First-principles data

* Bi4Ti3O12 (bismuth titanium oxide) in Cc: r²SCAN, static, by perturbation theory largest static d for like polarisations 16.16 pm/V, powder-averaged static d 7.74 pm/V
* kaolinite (Al2Si2O5(OH)4): r²SCAN, static, by perturbation theory largest static d for like polarisations 0.89 pm/V, powder-averaged static d 0.39 pm/V
* Cs4PbO3 (cesium lead oxide) in P21: r²SCAN, static, by perturbation theory largest static d for like polarisations 3.25 pm/V, powder-averaged static d 1.67 pm/V
* ABW-type LiZnAsO4·H2O: r²SCAN, static, by perturbation theory largest static d for like polarisations 0.44 pm/V, powder-averaged static d 0.27 pm/V